First-principles data

compound, space group, case, method, result
Cr2PAs, "P-6m2, No. 187", at 1.5 GPa, DFT (PBE), ΔV/V -1.444 %
orthorhombic perovskite SnSrO3, "Pnma, No. 62", uniaxially strained by +1% along [010], DFT (PBE), "harmonic average of the effective mass of holes over crystal directions 2.071 m0; E_strain 0.717 meV atom⁻¹; σ (uniaxial, tension positive) 1.770 GPa"